Crystal, Case, Functional, Remark, ETS relative to the separated reactants [eV], Reaction barrier from the adsorbed state [eV], "Reaction energy to the adsorbed products, relative to the separated reactants [eV]", "Reaction energy to the fully separated products, referenced to the separated reactants [eV]"
amorphous SiO2 with 4.1 OH per nm², "reaction O-[C6H12BO2]* + MoCl5 → O-MoCl4* + [C6H12BO2]Cl at a full inhibitor layer of pinacolborane (bound by HBpin + H* → BC6H12O2* + H2; 2.8 per nm²), 1.45 nm² cell", r2SCAN+rVV10, not checked against measurements; one patch of a glass that a learned potential made; the reference layer relaxed to a lower form; the slab has a lower form, 1.46, 2.09, 0.72, 0.57